Computed values

K2BaSnI6 (R3)
functional: r2SCAN meta-GGA
average high-frequency dielectric constant: 3.612
zero-frequency electronic refractive index (directional average): 1.901
Δn (ne − no): 0.006

Cs4H3F (I4/mmm)
functional: HSE06 hybrid DFT
calculated Eg^dir: 3.401 eV
directional harmonic mean hole mass ⟨1/mh*⟩⁻¹: 0.701 m_e